Calculations on Hf4AgIn3 [I4/mmm] with DFT-r2SCAN yield an energy of formation of -0.2 eV per atom.
With LAK, we obtain for RuPtAgAl [F$\bar{4}$3m, #216] (remark: doubtful: the run may have ended in a false, metastable or unconverged electronic or spin state) a density of states within about 0.2 eV of the Fermi level of 1.210 states/eV per atom, a mean Fermi velocity of 2.020 10⁵ m/s and a largest spin moment on one atom of 0.001 μB.
With HSE06+BSE, we obtain for Rb2SnH5F [I4mm] a median energy of the optical transitions of 6.411 eV.
With DFT-r2SCAN, we obtain for MnPd3Ni4 [Immm] a density of states within about 0.2 eV of the Fermi level of 0.835 states/eV per atom, a spin polarisation near the Fermi level of -74.99 % and a largest spin moment on one atom of 4.031 μB.
Calculations on Mg$_{6}$Te$_{5}$Se [C2/m, #12] (under +3.6% shear between [001] and [010]) with r2SCAN-L yield a mean electron mass of 0.25 electron masses.
Calculations on Au$_{2}$SnBi [R$\bar{3}$m, #166] with DFT-PBEsol yield a density of states within about 0.2 eV of the Fermi level of 0.421 states/eV per atom, a mean Fermi velocity of 10.58 10⁵ m/s and an energy relative to the Cm structure of 55.50 meV/atom.
With DFT-r2SCAN, we obtain for CaIr2Sn7 [I4/mmm] a density of states within about 0.2 eV of the Fermi level of 0.370 states/eV per atom.
Calculations on TiV$_{2}$C$_{2}$ [Immm, #71] with r2SCAN-L yield a density of states within about 0.2 eV of the Fermi level of 0.415 states/eV per atom.